InGaZnO$_{4}$ in the amorphous phase, Ga atom (bonded to 4 O; 3.10 Å from the defect) at an O vacancy holding two H (charge 0; as two H on metals; the missing O was bonded to 2 Ga and 1 Zn; nearest metals Ga at 1.9 Å, Zn at 2.1 Å, Ga at 2.5 Å, Ga at 3.1 Å and Zn at 3.4 Å)
functional: LAK on r2SCAN geometries
remark: such values missed their lab check; a learned potential made the glass; the sign means little, as η is near 1
C_Q (e²qQ/h) of ⁷¹Ga: -17.0 MHz